formula & system & theory & remark & log10 θeq of the intact molecule at 400 °C, neglecting reactions \\
\hline
bare W(110) & MoOCl4 adsorbed on a full inhibitor layer of butylphosphonic acid (bound by BuPO3H2 → PC4H10O3* + ½ H2; 5.4 per nm²), less one molecule per cell,, 1.48 nm² cell, gas at 10 Pa & transition-state theory on r2SCAN+rVV10 & not checked against measurements; each molecule is taken to wait as the bound ion; the adsorbed precursor is ionized, so this holds only at about one per cell; the reference layer relaxed to a lower form; with estimated vibrations & 0.0 \\